Within r²SCAN, Co₄Ga₃Pb in R3̄m is found to have a net magnetic moment μ of 0.00 μ_B/atom. BrI₂K₃ in P3̄m1 was studied in r²SCAN, where its net magnetic moment μ equals 0.00 μ_B/atom. Within HSE, Ni₂O₅S in C2/m (remark: the magnetic order is undecided) is found to have a net magnetic moment μ of 0.00 μ_B/atom. BiLaTe in P4/nmm was studied in r²SCAN, where its net magnetic moment μ equals 0.00 μ_B/atom. Cd₇Cu₁₆FeO₃₂ in I4̄ was studied in r2SCAN+U (remark: the magnetic order is undecided), where its net magnetic moment μ equals 0.08 μ_B/atom. Ba₄O₉Pt₃ in P1 was studied in HSE, where its net magnetic moment μ equals 0.00 μ_B/atom. anti-K2NiF4-type OP₂Sr₄ was studied in r2SCAN+rVV10, where its net magnetic moment μ equals 0.00 μ_B/atom. Within r²SCAN, AuBa₆Pt₃ in P2₁/m is found to have a net magnetic moment μ of 0.00 μ_B/atom. Cd₇Ga in P6̄m2 was studied in GGA-PBEsol, where its net magnetic moment μ equals 0.00 μ_B/atom. Bi₇Cl₄₀K₁₆Sc in Cm was studied in HSEsol, where its net magnetic moment μ equals 0.00 μ_B/atom. Within r²SCAN, AlIn₃Mn₃Ni₉ in Pm3̄m is found to have a net magnetic moment μ of 0.97 μ_B/atom. Within HSE, Ag₈Ga₇MoO₁₆ in R3̄m (remark: the magnetic order is undecided) is found to have a net magnetic moment μ of 0.00 μ_B/atom.